Calculated properties

tetragonal Fe₅Co₂Ni [P4₂/mmc] was studied in SOGGA11 (remark: doubtful: it includes the strain energy of another functional's geometry), where its total energy with respect to the I4/mmm-ordered phase equals -1.832 meV/atom.

Within hybrid DFT (HSE06), rhombohedral BaHfP₂ [R3̄m] is found to have a B_0 of 77 GPa.

Within rMGGAC, rhombohedral KSbTe₂ [R3m] is found to have a hole conductivity effective mass (directional harmonic mean) of 0.771 m_e.

Within TPSS, Rh2Pd3 [R-3m] is found to have an electronic DOS in a window of about ±0.2 eV centered on the Fermi energy of 1.755 states/eV per atom.

CrPt2In [P4/mmm] (+1.2% biaxial strain in the (001) plane) was studied in hybrid DFT (HSE06) (remark: doubtful: the run may have ended in a false, metastable or unconverged electronic or spin state), where its total magnetic moment per atom equals 0.02 μB/atom.

Within DFT-PBEsol, orthorhombic Ti₂V₂CN₃ [Cmmm] is found to have a ΔE_f of -1.39 eV per atom.

In2Al3N5 [C2/m] (+2% biaxial strain in the (001) plane) was studied in evGW@r²SCAN, where its theoretical bandgap energy equals 3.18 eV.

Within DFT-PBEsol, cubic IrCo₂ [Fd3̄m] is found to have a total magnetic moment per atom of 1.48 μB/atom.